Simulation summary

| Compound | Symmetry | Case | Method | Remark | Result |
|---|---|---|---|---|---|
| trigonal CHfTeZr | No. 164 | neutral tellurium-on-hafnium antisite, 32-atom cell | OFR2 | - | density of states within about 0.4 eV of the Fermi level 0.289 states/eV per atom |
| monoclinic Au₅Nb | No. 10 | - | HSE06 hybrid DFT | - | volume 18 Å³/atom |
| tetragonal AlAu₂Pd₂ | No. 139 | substitutional zinc impurity at the aluminum site, 1 in 5 | SevenNet-0 (machine-learned potential) | - | substitution energy 1.0 eV |
| rhombohedral Te₂Zr | No. 166 | atomically thin sheet, 1 layer | r2SCAN+D3(BJ) | - | calculated band gap 0.0 eV |
| monoclinic ordered Zr₀.₂₅Ti₀.₇₅Se₃ | No. 8 | - | rev-vdW-DF2 | - | density of states within about 0.4 eV of the Fermi level 0.226 states/eV per atom; energy of mixing from ZrSe3 and TiSe3 in the P21/m structure 7.836 meV/atom |
| triclinic AgCu₃Ge₂S₆ | No. 1 | - | r2SCAN meta-GGA | - | density of states within about 0.4 eV of the Fermi level 0.116 states/eV per atom; energy of mixing from Cu2GeS3 and Ag2GeS3 in the Imm2 structure 8.811 meV/atom |
| Mg2Y3Ag | P4/mmm | neutral Mg vacancy, 24-atom cell, from the pure elements | DFT (PBEsol) | - | formation energy 1.5 eV |
| rhombohedral CoFe₄Ga₂ | No. 166 | substitutional manganese impurity at the iron site (next to 3 Co, 7 Fe and 4 Ga), 1 in 16 | r2SCAN meta-GGA | - | lattice constant a 4.105 Å; lattice constant c 17.58 Å; mean distance from the doped site to its 14 nearest neighbours 2.702 Å; change in volume per atom 0.860 % |
| rhombohedral Al₂Br₆Sn | No. 146 | - | rev-vdW-DF2 | - | volume 33 Å³/atom |
| cubic Be₃Te₄Zn | No. 215 | - | r2SCAN meta-GGA | - | calculated widest gap near the Fermi level 2.257 eV; calculated gap between filled and empty levels 2.257 eV |
| cubic Pt₃Yb (111) | No. 221 | 4.7 Å film | DFT (PBEsol) | doubtful | density of states within about 0.2 eV of the Fermi level 4.360 states/eV per atom |
| hexagonal Ru₅W (101̄0) | No. 189 | 4.1 Å film | MACE-MPA-0 (machine-learned potential) | - | surface energy 3.0 J/m2 |
| IrNiCu2Ag3 | Cm | - | MACE-MPA-0 (machine-learned potential) | - | formation energy 0.3 eV/atom |
| orthorhombic BaCa₂Sn₂Sr | No. 31 | - | r2SCAN meta-GGA | - | hole mass (harmonic mean over directions) 0.414 m_e; energy of mixing from BaCaSn and SrCaSn in the Pnma structure 3.895 meV/atom |
| cubic AgO₈Pd₆Y | No. 200 | - | vdW-DF-cx | - | calculated gap between filled and empty levels 0.000 eV |
| tetragonal ordered MgIn₄.₅Ga₀.₅ | No. 123 | neutral indium interstitial, 24-atom cell | AM05 | doubtful | density of states within about 0.4 eV of the Fermi level 0.391 states/eV per atom |